Computed values

[PBEsol on HSE06 geometries] GaP, titanium substituting for gallium, charge 0, spin 1/2, about D2 symmetry, nucleus: Ti with 4 P at 2.42 to 2.43 Å, part of the defect and with the most spin (remark: transition-metal guests' couplings missed their lab check; another electronic state than HSE06's; the orbital term is left out, and may be large): ⁴⁷Ti anisotropic hyperfine coupling b (A∥ = a + 2b) = -3.40 MHz
[ωB97X-D3(BJ)] an intermediate of the gas-phase ligand exchange BBr3 + AlI3 → BBr2I + AlBrI2, singlet, with both the old and the new bonds: B-Br internuclear distance for the bond broken in going from reactants to products = 2.12 Å, Mayer bond order of the B–Br bond broken in the reaction = 0.81, Al-I internuclear distance for the bond broken in going from reactants to products = 2.59 Å, Mayer bond order of the Al–I bond broken in the reaction = 0.78, r_B–I (bond formed during the reaction) = 2.31 Å, B–I Mayer BO (bond made in the reaction) = 0.83
[DD-r²SCAN] 4H-SiC, carbon vacancy paired with nitrogen substituting for carbon, C_h–C_k site pair, M(q = 0) = 1 μ_B, M(q = -1) = 0 μ_B: (-/0) acceptor level above the valence band = 2.26 eV, (-/0) acceptor level below the conduction band = 1.24 eV
[r²SCAN+rVV10//rev-vdW-DF2] the reaction (CH3)2NNH2* → N(CH3)2* + NH2* on Rh(111) precovered with 6.0 Cl per nm², 1.01 nm² cell (remark: the same calculation in rev-vdW-DF2 missed its lab check on clean surfaces' barriers; the layer rearranges into a higher form than its reference, and a lower one may exist; any barrier to entering the layer is left out; the slab's lower magnetic state isn't used): saddle-point energy with respect to the gaseous reactant = -0.87 eV
[r²SCAN ΔSCF on r²SCAN+rVV10 geometries] F-terminated amorphous Al2O3 (7.2 F nm⁻²), surface Al atom (bonded to F and 3 O, and to O of the adsorbate; 1.5 Å below the adsorbate-free surface's top heavy atom) beside intact adsorbed AlMe2(OiPr), surface coverage 0.90 nm⁻² (remark: its lab check passed, but had no case like this; one small patch, and a learned potential made the glass; the surface is metastable, as it has a lower form; a bond of the surface opens): aluminum 2p3/2 core-electron binding energy shift (ΔCEBE) from the same level in the substrate = 0.41 eV, initial-state part of BE(Al 2p3/2) − BE(substrate Al 2p3/2) = 0.29 eV, final-state contribution to the Al 2p3/2 core-level shift relative to the substrate peak = 0.12 eV
[binary-encounter-Bethe (BEB) theory on G0W0 levels//ωB97X-D3(BJ)] gaseous GeCl3(OAc), name: (acetato)trichlorogermane (remark: not checked against measurements): Maxwellian-averaged ionization rate coefficient at an electron temperature of 2 eV = 2.4e-16 m³/s, Maxwellian-averaged ionization rate coefficient at an electron temperature of 3 eV = 2.6e-15 m³/s, Maxwellian-averaged ionization rate coefficient at an electron temperature of 5 eV = 2.1e-14 m³/s, Maxwellian-averaged ionization rate coefficient at an electron temperature of 10 eV = 1.3e-13 m³/s
[r²SCAN with half a core hole] amorphous indium gallium zinc oxide with an atomic ratio of In:Ga:Zn = 2:2:1, O atom (of a hydroxyl; neighbours Zn at 2.02 Å (which has 4 O), Ga at 2.03 Å (5 O), In at 2.30 Å (6 O); H at 0.971 Å; 0.97 Å from the defect) at interstitial H (charge +1; as a hydroxyl; nearest metals Ga at 2.4 Å, In at 2.5 Å, Ga at 2.5 Å, Zn at 2.6 Å and Ga at 2.9 Å) (remark: such values missed their lab check; a learned potential made the glass): O K-edge XANES onset shift (same atom, with defect minus without) = 1.63 eV, O K-edge XAS centroid shift vs. the same atom in the defect-free structure = 1.09 eV
[LAK on r²SCAN geometries] amorphous In-Ga-Zn oxide (In:Ga:Zn = 2:1:1), In atom (with a share of the trapped electrons; neighbours O at 2.11, 2.18, 2.24, 2.33 and 2.38 Å; nearest metal Ga at 2.65 Å; 1.95 Å from the defect) at an O vacancy with one H 2.9 Å away (charge -1; as H on metal; the missing O was bonded to 2 In, 1 Ga and 1 Zn; the metals nearest to the vacant site are Ga at 1.6 Å, In at 1.9 Å, Zn at 2.3 Å, In at 2.3 Å and Zn at 3.0 Å) (remark: such values missed their lab check, which had only other elements; a learned potential made the glass; it may ionize in a larger cell; metals trap two of the electrons, and in HSE06 such forms are almost never as stable as charge +1): QCC C_Q for In-115 = -181 MHz, ηQ = 0.49
[rev-vdW-DF2] hydroxylated α-cristobalite SiO2(101) (single silanols, 4.9 OH/nm²), band of the torsion of OH bonded to Hf (one mode per cell) at the reacting site before the step Hf-O-H* + ZnEt2 → Hf-O-ZnEt* + C2H6 (earlier: HfCl4 binds at O-H and loses Cl as HCl, then H2O replaces the grafted group's Cl with OH, releasing HCl (three times)), simulation cell of 1.6 nm² (remark: not checked against measurements; less sure, as it couples to atoms that were held): infrared intensity per cell for polarization perpendicular to the surface = 17 km/mol
[r2SCAN] Ru in #225, [211] tensile deformation with full transverse and shear relaxation (remark: past the first instability in r2SCAN): lateral strain ε_lat parallel to [01-1] at 20% axial extension = -3.9 %, lateral strain ε_lat parallel to [01-1] at 21.2% axial extension = -4.1 %, lateral strain ε_lat parallel to [01-1] at 22.5% axial extension = -4.2 %
[HSE06] interstitial Ga near the interface of amorphous HfO2 on amorphous In3GaZn2O8, 3.5 Å into the amorphous HfO2 from interface 1, bonded to 5 O at charge +3, bonded to 1 Hf + 3 O at charge +1 (remark: one site in one model): total spin moment in charge state +2 = 1 Bohr magnetons, nearest-neighbour distance of the Ga atom (Ga–O), q = +2 = 1.953 Å, IAO partial charge on Ga (charge state +2) = 0.65 e, peak single-atom spin from Hirshfeld population analysis, on Ga, in the +2 charge state = 0.39 Bohr magnetons
[r²SCAN+rVV10] Hf0.5Zr0.5O2 (polar orthorhombic, No. 29) doped with Sc on 6.25% of cation sites and H on 3.12% of anion sites, zero stress, single Hf15Zr15Sc2O62H2 SQS cell, homogeneous polarization switching with polar and spacer layers interchanged (remark: not checked against measurements): energy of the polarization-reversed state with respect to the starting state, for a fixed dopant arrangement = 20.1 meV per formula unit, ½ΔP on switching, c-axis component = 52.2 μC/cm²
[r²SCAN+rVV10] polar o-HfO2 co-doped on the cation sublattice with Sr (6.25%) and W (6.25%), stress-free, Hf28Sr2W2O64 SQS supercell, one configuration: average clamped static dielectric constant = 23.5, static dielectric constant along the long a axis at fixed strain = 20.4, ε22^S (static) = 25.8, static dielectric tensor component ε33 at fixed strain, with 3 along the polar axis c = 24.1
[RPBE ΔSCF on r²SCAN+rVV10 geometries] Pt(111) (clean surface), N atom (bonded to 2 C and Si, and to Pt of the surface; one of 2 alike) of intact adsorbed SiMe2(NMe2)2, surface coverage 0.94 nm⁻² (remark: its lab check passed, but had no case like this): N 1s core-level binding energy relative to EF (calibrated against one experimental peak) = 399.37 eV
[optB86b-vdW on r²SCAN geometries] IrSi in Pnma, Pt on Ir's site (remark: not checked against measurements): dissolution energy of Pt with elemental bulk Pt and Ir as reference states = -0.31 eV
[r²SCAN on r²SCAN+rVV10 geometries] partially F-terminated AlN(0001) (three F to every four top Al atoms), C atom (bonded to O and 2 C; one of 2 alike) of intact adsorbed acetylacetone (enol), surface coverage 1.00 nm⁻² (remark: the slab has an unscreened polarization field; a bond of the surface opens; less sure, as electrons probably drifted into a level that the hole pulls down): C Bader charge (core-hole state, incl. hole charge) = -0.26 e, Bader electrons gained by the adsorbate upon core-hole creation (overestimates the charge transfer) = 0.20